DFT results

Formula	Symmetry	System	Functional	Result
TaNiAgAl	F-43m	-	DFT (PBEsol)	density of states within about 0.2 eV of the Fermi energy 0.527 states/eV per atom; mean Fermi speed 4.417 10⁵ m/s
CoSn2	I4/mcm	+1.6% biaxial strain in the (100) plane	DFT (PBEsol)	density of states within about 0.2 eV of the Fermi energy 0.525 states/eV per atom; elastic strain energy 6.853 meV/atom; direction-averaged in-plane stress σ_ip (positive for tension) 3.690 GPa
Zr3NbCN3	Amm2	-	r2SCAN meta-GGA	density of states within about 0.2 eV of the Fermi energy 0.310 states/eV per atom; modulus of rigidity (Hill average) 167.3 GPa; Hill Young's modulus E_H 414.3 GPa; isotropic Poisson ratio (VRH) 0.238; longitudinal acoustic velocity (polycrystalline average) 8.163 km s⁻¹; shear sound speed (polycrystalline) 4.785 km s⁻¹
La2BiO2	I4/mmm	-	DFT-LDA	density of states within about 0.2 eV of the Fermi energy 0.164 states/eV per atom
CoCu2Al4	Cmmm, No. 65	-	HSE06 hybrid DFT	density of states within about 0.2 eV of the Fermi energy 0.195 states/eV per atom
Hf4FeIr3	I4/mmm, No. 139	-	r2SCAN meta-GGA	density of states within about 0.2 eV of the Fermi energy 0.537 states/eV per atom; spin polarization near E_F 23.76 %; maximum atom-resolved spin moment 2.039 Bohr magnetons
Cu3Au-type Pt3Sn	-	-	HISS	density of states within about 0.2 eV of the Fermi energy 0.216 states/eV per atom; mean Fermi speed 4.209 10⁵ m/s
Hf2RhCu3Al2	P3m1, No. 156	-	BLYP	density of states within about 0.2 eV of the Fermi energy 0.531 states/eV per atom
WInO4	Cmmm, No. 65	+1% uniaxial strain along [010]	AM05	density of states within about 0.2 eV of the Fermi energy 0.214 states/eV per atom
Nb4GaC2P	P-6m2, No. 187	-	optPBE-vdW	density of states within about 0.2 eV of the Fermi energy 0.391 states/eV per atom
MnCoC2	Pm, No. 6	-	r2SCAN meta-GGA	density of states within about 0.2 eV of the Fermi energy 0.426 states/eV per atom; mean Fermi speed 3.214 10⁵ m/s; spin polarization near E_F 11.28 %; maximum atom-resolved spin moment 3.071 Bohr magnetons
Mo5Ni2	C2/m	at 3 GPa	HSE06 hybrid DFT	density of states within about 0.2 eV of the Fermi energy 0.530 states/eV per atom